First-principles data

With DFT-HSE06, we obtain for interstitial H near Si3N4-covered polar faces of Al0.25Ga0.75N (3.6 Å into the Al0.25Ga0.75N from interface 1, the metal face, (0001), of Al0.25Ga0.75N against Si3N4, bonded to 1 N at charge +1, bonded to 1 Al + 2 Ga at charge -1) (remark: one site in one model; a metastable level; the H stays a proton, with its electrons on the stack's own atoms; its depth differs with its charge; this method missed its lab check; includes rebonding) a vertical CTL from q = -1 to q = 0 with respect to the Al0.25Ga0.75N VBM of 1.04 eV, a lattice relaxation energy following the vertical -1 → 0 transition of 1.43 eV and a 1D configuration coordinate offset ΔQ, charge states 0/-1 of 6.1 amu^½ Å.